{"compound": "the reactant complex of the gas-phase oxidative addition CoCl2 + SiH2Cl2 → Co(SiH2Cl)Cl3", "system": "quartet", "method": "ωB97X-D3(BJ)", "Si-Cl distance (bond that the reaction breaks) [Å]": 2.11, "Si-Cl Mayer bond order (bond that the reaction breaks)": 0.94, "Co-Si distance (bond that the reaction forms) [Å]": 3.54, "Co-Si Mayer bond order (bond that the reaction forms)": 0.00, "Co-Cl distance (bond that the reaction forms) [Å]": 2.45, "Co-Cl Mayer bond order (bond that the reaction forms)": 0.38}
{"compound": "polar o-HfO2 co-doped on the cation sublattice with Ca (6.25%) and Nb (12.5%)", "system": "stress-free, one quasi-random Hf26Nb4Ca2O64 cell, uniform polarization reversal with oxygen crossing the cation planes, through Pbcm", "method": "DFT-LDA", "remark": "not checked against measurements", "switching barrier [meV per formula unit]": 143.7, "energy of the reversed state relative to the start, with the dopants left in place [meV per formula unit]": 2.7, "spontaneous polarization (half the charge switched along c) [μC/cm²]": 68.8}